First-principles data

| Formula | System | Functional | Remark | Bader charge of Tl (at the transition state of migration) [e] | Net spin moment (at the transition state of migration) [μB] | Distance from Tl to its nearest atom (at the transition state of migration) [Å] | Strain energy of the glass (at the transition state of migration) [eV] |
|---|---|---|---|---|---|---|---|
| Tl interstitial in carbon-doped oxide (SiCOH) with CH3:Si = 2:3 | charge: +1, configurational average over supercells | r2SCAN meta-GGA | the glass is a bond-switching model | 0.85 | 0 | 2.66 | 0.63 |